Calculated properties

La₃Zn₄Si₂ (space group No. 12)
functional: r2SCAN
optical absorption per unit volume of a small spherical particle in water between 400 and 700 nm: 18 μm²/μm³
optical absorption per unit volume of a small spherical particle in water between 700 and 1350 nm: 6.1 μm²/μm³

Pd₂PtSi (space group No. 69)
functional: r2SCAN
optical absorption per unit volume of a small spherical particle in water between 400 and 700 nm: 14 μm²/μm³
optical absorption per unit volume of a small spherical particle in water between 700 and 1350 nm: 4.0 μm²/μm³

CuPt2RhO6 (space group Cmmm)
functional: r²SCAN+U
optical absorption per unit volume of a small spherical particle in water between 400 and 700 nm: 9.7 μm²/μm³
optical absorption per unit volume of a small spherical particle in water between 700 and 1350 nm: 7.5 μm²/μm³

V₃Zn₃C (space group No. 227)
functional: r2SCAN
optical absorption per unit volume of a small spherical particle in water between 400 and 700 nm: 12 μm²/μm³
optical absorption per unit volume of a small spherical particle in water between 700 and 1350 nm: 4.3 μm²/μm³

Y₄PtTe₃ (space group No. 65)
functional: r²SCAN+rVV10
optical absorption per unit volume of a small spherical particle in water between 400 and 700 nm: 11 μm²/μm³
optical absorption per unit volume of a small spherical particle in water between 700 and 1350 nm: 14 μm²/μm³

Ag3Zn2Al6 (space group R-3m)
functional: r2SCAN
optical absorption per unit volume of a small spherical particle in water between 400 and 700 nm: 6.4 μm²/μm³
optical absorption per unit volume of a small spherical particle in water between 700 and 1350 nm: 1.3 μm²/μm³

CaRuSi (space group No. 129)
functional: r2SCAN
optical absorption per unit volume of a small spherical particle in water between 400 and 700 nm: 19 μm²/μm³
optical absorption per unit volume of a small spherical particle in water between 700 and 1350 nm: 6.6 μm²/μm³

La₃Cu₄Ge₄ (space group No. 71)
functional: r2SCAN
optical absorption per unit volume of a small spherical particle in water between 400 and 700 nm: 15 μm²/μm³
optical absorption per unit volume of a small spherical particle in water between 700 and 1350 nm: 6.9 μm²/μm³

Ta₂Te₂Se (space group No. 12)
functional: r²SCAN+rVV10
optical absorption per unit volume of a small spherical particle in water between 400 and 700 nm: 10 μm²/μm³
optical absorption per unit volume of a small spherical particle in water between 700 and 1350 nm: 5.3 μm²/μm³

Hf2ZrZnN (space group Cmcm)
functional: r2SCAN
optical absorption per unit volume of a small spherical particle in water between 400 and 700 nm: 17 μm²/μm³
optical absorption per unit volume of a small spherical particle in water between 700 and 1350 nm: 6.1 μm²/μm³

AgGa₈Al₅ (space group No. 82)
functional: r2SCAN
optical absorption per unit volume of a small spherical particle in water between 400 and 700 nm: 5.5 μm²/μm³
optical absorption per unit volume of a small spherical particle in water between 700 and 1350 nm: 1.8 μm²/μm³

V₇Ir (space group No. 139)
functional: r2SCAN
optical absorption per unit volume of a small spherical particle in water between 400 and 700 nm: 10 μm²/μm³
optical absorption per unit volume of a small spherical particle in water between 700 and 1350 nm: 3.7 μm²/μm³

Ru₂Ir (space group No. 62)
functional: r2SCAN
optical absorption per unit volume of a small spherical particle in water between 400 and 700 nm: 5.6 μm²/μm³
optical absorption per unit volume of a small spherical particle in water between 700 and 1350 nm: 3.2 μm²/μm³

Sr2FeO3S (space group P4/nmm)
functional: r2SCAN
optical absorption per unit volume of a small spherical particle in water between 400 and 700 nm: 22 μm²/μm³
optical absorption per unit volume of a small spherical particle in water between 700 and 1350 nm: 9.2 μm²/μm³

Ca2AgGa3 (space group Fmmm)
functional: r2SCAN
optical absorption per unit volume of a small spherical particle in water between 400 and 700 nm: 25 μm²/μm³
optical absorption per unit volume of a small spherical particle in water between 700 and 1350 nm: 4.9 μm²/μm³

Sr2CaPd4Ga3 (space group P-4m2)
functional: r2SCAN
optical absorption per unit volume of a small spherical particle in water between 400 and 700 nm: 29 μm²/μm³
optical absorption per unit volume of a small spherical particle in water between 700 and 1350 nm: 6.4 μm²/μm³

RhIrGaAl (space group No. 99)
functional: r2SCAN
optical absorption per unit volume of a small spherical particle in water between 400 and 700 nm: 15 μm²/μm³
optical absorption per unit volume of a small spherical particle in water between 700 and 1350 nm: 6.8 μm²/μm³

Ba₂SbSe₃ (space group No. 71)
functional: r²SCAN+rVV10
optical absorption per unit volume of a small spherical particle in water between 400 and 700 nm: 11 μm²/μm³
optical absorption per unit volume of a small spherical particle in water between 700 and 1350 nm: 11 μm²/μm³

Ta₄NiP (space group No. 97)
functional: r2SCAN
optical absorption per unit volume of a small spherical particle in water between 400 and 700 nm: 11 μm²/μm³
optical absorption per unit volume of a small spherical particle in water between 700 and 1350 nm: 4.2 μm²/μm³

TlCu4Se3 (space group P4/mmm)
functional: r2SCAN
optical absorption per unit volume of a small spherical particle in water between 400 and 700 nm: 8.9 μm²/μm³
optical absorption per unit volume of a small spherical particle in water between 700 and 1350 nm: 6.5 μm²/μm³

NbRhPt₄ (space group No. 12)
functional: r2SCAN
optical absorption per unit volume of a small spherical particle in water between 400 and 700 nm: 9.1 μm²/μm³
optical absorption per unit volume of a small spherical particle in water between 700 and 1350 nm: 3.4 μm²/μm³

Fe₃Rh₄ (space group No. 139)
functional: r2SCAN
optical absorption per unit volume of a small spherical particle in water between 400 and 700 nm: 12 μm²/μm³
optical absorption per unit volume of a small spherical particle in water between 700 and 1350 nm: 3.3 μm²/μm³

TiTaMo (space group P3m1)
functional: r2SCAN
optical absorption per unit volume of a small spherical particle in water between 400 and 700 nm: 12 μm²/μm³
optical absorption per unit volume of a small spherical particle in water between 700 and 1350 nm: 4.1 μm²/μm³

ZrTiIr₂ (space group No. 63)
functional: r2SCAN
optical absorption per unit volume of a small spherical particle in water between 400 and 700 nm: 8.8 μm²/μm³
optical absorption per unit volume of a small spherical particle in water between 700 and 1350 nm: 3.5 μm²/μm³